First-principles data

AgTe3 (Im-3m); r2SCAN+rVV10; bulk modulus 60 GPa
molybdenum technetium carbide Mo2TcC (R-3m, #166); DFT-r2SCAN; bulk modulus 292 GPa
KNaSrHgSbAs (Pmc21); r2SCAN+rVV10; bulk modulus 31 GPa
silver scandium vanadium telluride AgScV2Te4 (P2/m, #10); DFT-r2SCAN; bulk modulus 62 GPa
NiRh2O4 (Imma); r2SCAN+U; bulk modulus 192 GPa
AcHO (F-43m, #216); DFT-r2SCAN; bulk modulus 96 GPa
chromic oxide (C2/m, #12); r2SCAN+U; bulk modulus 152 GPa [lab value: Cr2O3 (corundum, R-3c): bulk modulus 224 GPa]
MnLaSbO (P4/nmm, #129); DFT-r2SCAN; bulk modulus 65 GPa
iron ruthenium telluride Fe2RuTe6 (P-31m, #162); DFT-PBEsol; bulk modulus 111 GPa
CuSrAsF (P4/nmm, #129); r2SCAN+rVV10; bulk modulus 71 GPa
Ir2GaAl intermetallic (Fm-3m, #225); DFT-r2SCAN; bulk modulus 251 GPa
lanthanum copper oxide LaCu2O4 (Pmmm, #47); r2SCAN+U; bulk modulus 122 GPa